Computed values

When polar orthorhombic (space group No. 29) ZrO2 co-substituted with Gd (6.25% of cation sites) and Si (3.12% of cation sites) plus compensating O-site vacancies (1.56% of O sites) (stress-free, one quasi-random Zr29Gd2SiO63 cell, lowest unconstrained path found for polarization reversal in 32 formula units) is calculated with DFT (r2SCAN) (remark: not checked against measurements; its saddle is one of uniform reversal), the polarization reversal barrier is 36.0 meV per formula unit. We ran DFT (LDA) on polar orthorhombic (Pca21) Hf0.5Zr0.5O2 with Gd on 12.5% of the cation sites and compensating vacancies on 3.12% of the O sites (stress-free, one quasi-random Hf14Zr14Gd4O62 cell, lowest unconstrained path found for polarization reversal in 32 formula units) (remark: not checked against measurements) and found that its polarization reversal barrier is 63.8 meV per formula unit.